Calculated properties

| Compound | Space group | Case | Method | Result |
|---|---|---|---|---|
| VO(AsO4) | P21/c, no. 14 | - | GW (G₀W₀@r2SCAN) | computed least direct gap 4.41 eV; quasiparticle weight at valence top 0.73; quasiparticle weight at conduction bottom 0.72; computed band gap with spin-orbit coupling 4.39 eV; computed least direct gap with spin-orbit coupling 4.41 eV |
| Mn2CoPt8 | C2/m | - | r²SCAN | formation energy -0.34 eV/atom |
| Sr5BiP2 | I4/mcm, no. 140 | - | r2SCAN+rVV10 | mean Bader charge (Sr) 1.31 e; mean Bader charge (Bi) -2.08 e; mean Bader charge (P) -2.05 e |
| Ti3WNi2 | P4/mmm, no. 123 | - | r²SCAN | field gradient Vzz (W) 26.2 ×10²¹ V/m²; field gradient's asymmetry (W) 0.00; field gradient Vzz (Ni) -1.80 ×10²¹ V/m²; field gradient's asymmetry (Ni) 0.00; quadrupole coupling size (Ni) 7.07 MHz; highest NQR line (Ni) 3.53 MHz |
| BaPdPt | Imma, no. 74 | - | r²SCAN | states at Fermi level with spin-orbit coupling 0.26 per eV per atom |
| Bi2MgFeO6 | R3 | - | r2SCAN+U | shear modulus 59.7 GPa; Young's modulus 153 GPa; Poisson ratio 0.28; density 7.85 g/cm³; hydrostatic bulk modulus 112 GPa; universal anisotropy index 0.24 |
| Zr6NiC4 | Cmcm, no. 63 | - | r²SCAN | mean Bader basin volume (Zr) 13.4 Å³; mean Bader basin volume (Ni) 22.8 Å³; mean Bader basin volume (C) 14.9 Å³ |
| Ca2PdPt3 | R-3m, no. 166 | - | r²SCAN | colour CIELAB (L*) 80; colour CIELAB (a*) 3; colour CIELAB (b*) 6; colour CIELAB (C*) 6 |
| Rb2TiPoSe2 | C2/m, no. 12 | - | r2SCAN+rVV10 | computed least direct gap 0.90 eV; computed band gap with spin-orbit coupling 0.61 eV |
| ThCoSi3 | I4mm | - | r²SCAN | bulk modulus 140 GPa |
| Sr2CuAu3Ge4 | P-4m2 | - | r²SCAN | resistivity times mean free path along worst axis 22.7 ×10⁻¹⁶ Ω m² |
| YPtIn6 | P4/mmm | - | r²SCAN | interband ε2 (3 eV) 17; interband ε2 (5 eV) 4.9 |
| Ag3Al | I4/mmm, no. 139 | - | r²SCAN | volume 16.6 Å³/atom |
| KCa2Cd2Sb3 | Pnma, no. 62 | - | HSE | computed least direct gap 0.55 eV; computed band gap with spin-orbit coupling 0.33 eV; computed least direct gap with spin-orbit coupling 0.33 eV |
| C6H11O5N | P1 | - | r2SCAN+rVV10 | shear modulus 10.8 GPa; Young's modulus 28.3 GPa; Poisson ratio 0.30; density 1.63 g/cm³; hydrostatic bulk modulus 22.6 GPa; universal anisotropy index 0.94 |
| V7Ga | I4/mmm, no. 139 | - | r²SCAN | interband ε2 (0.5 eV) 101; interband ε2 (0.75 eV) 48; interband ε2 (1 eV) 47; interband ε2 (1.25 eV) 57; interband ε2 (1.5 eV) 34; interband ε2 (2 eV) 22 |
| Ba2Zn15Al2 | R-3m, no. 166 | - | r²SCAN | states at the Fermi level 0.19 per eV per atom |
| Y3Co8Ga | R3m | - | r²SCAN | magnetic moment 0.91 μB/atom |
| Tl2TcBrCl6 | P1 | - | HSE | computed band gap 1.08 eV |
| InVF6 | Fm-3m, no. 225 | - | r2SCAN+U | other spins edge below the valence band top 3.27 eV; other spins edge above the conduction band bottom 1.25 eV |
| Cs3AsTe3 | C2/m | - | r2SCAN+rVV10 | electron density of states mass 3.1 m_e; effective density of conduction states at 300 K 1.4e+20 per cm³; distance to the next conduction band 0.51 eV; hole mass 1.2 m_e; hole density of states mass 2.6 m_e; effective density of valence states at 300 K 1.1e+20 per cm³ |
| ScMgZnGa | F-43m, no. 216 | - | r²SCAN | nearest neighbours (Mg–Zn) 2.85 Å; nearest neighbours (Sc–Ga) 2.85 Å; nearest neighbours (Sc–Zn) 2.85 Å |
| Sr2Pb | Pnma | - | r2SCAN shifted to the HSE06 gap + spin-orbit coupling | refractive index at long wavelengths 4.53; electronic permittivity 20.5; refractive index at 589 nm 2.91; birefringence at long wavelengths 0.715; birefringence at 589 nm 0.168; onset of direct absorption at 1 per μm 0.49 eV |
| La3Mn2Sb3O14 | R-3m | 121Sb Mössbauer spectrum | r²SCAN | isomer shift against InSb (Sb) 7.84 mm/s; quadrupole coupling (Sb) 6.64 mm/s; field gradient Vzz (Sb) -15.1 ×10²¹ V/m²; field gradient's asymmetry (Sb) 0.01 |